DFT results

## baddeleyite (zirconia), chlorine-on-oxygen substitution neighboring a niobium-on-zirconium substitution (ClO–NbZr), charge -1, spin 1/2, on the O site with 3 Zr at a mean 2.09 Å, about C1 symmetry, nucleus: Nb with 6 O at 2.12 to 2.34 Å and 1 Cl at 2.39 Å, part of the defect and with the most spin
PBEsol on HSE06 geometries results
remark: not checked against measurements
⁹³Nb quadrupole coupling constant e²Qq/h: 36.0 MHz